{"formula": "hydroxylated (101) face of α-cristobalite SiO2 with 4.9 OH nm⁻² present as single silanols", "case": "band of the O-H stretch of hydrogen-bonded OH bonded to Si (one mode per cell) at the reacting site after the step O-H* + Hf(MeCp)2Me(OMe) → O-Hf(MeCp)Me(OMe)* + MeCpH, simulation cell of 1.6 nm²", "xc": "DFT-PBEsol", "remark": "not checked against measurements; the product may have lower forms", "out-of-plane IR intensity per cell [km/mol]": 380}